Computed values

compound  case  theory  remark  result
surface-hydroxylated m-ZrO₂(-111) (4.5 OH_br/nm²)  C atom (bonded to 3 H and Hf) of intact adsorbed Hf(MeCp)2Me(OMe), coverage 0.75 per nm²  r²SCAN on r²SCAN+rVV10 geometries  -  Bader charge of C (ground state) -0.37 e; Bader charge of C (with the core hole, counting its charge) -1.19 e; adsorbate's gain of Bader electrons with the core hole (which overstates the charge transfer) 0.13
hydroxylated monoclinic HfO2(-111), with 2.3 terminal OH and 2.3 bridging OH per nm²  C atom (in C4FeO4; bonded to O and Fe; one of 4 alike) of the adsorbed product of the step Fe(CO)5 → Fe(CO)4* + CO, coverage 0.76 per nm²  r²SCAN on r²SCAN+rVV10 geometries  the product may have lower forms; less sure, as electrons probably drifted into a level that the hole pulls down  Bader charge of C (with the core hole, counting its charge) 0.30 e; adsorbate's gain of Bader electrons with the core hole (which overstates the charge transfer) 0.20
(101) surface of α-cristobalite SiO₂ with a single-silanol density of 4.9 nm⁻²  C atom (bonded to 2 N and C; one of 2 alike) of intact adsorbed bis(N,N'-diisopropylacetamidinato)magnesium, coverage 0.61 per nm²  r²SCAN on r²SCAN+rVV10 geometries  at best metastable, as a reacted form is lower  Bader charge of C (ground state) 1.17 e; Bader charge of C (with the core hole, counting its charge) -0.20 e; adsorbate's gain of Bader electrons with the core hole (which overstates the charge transfer) 0.09; range of the initial-state C 1s shifts over the like atoms (highest less lowest) 0.09 eV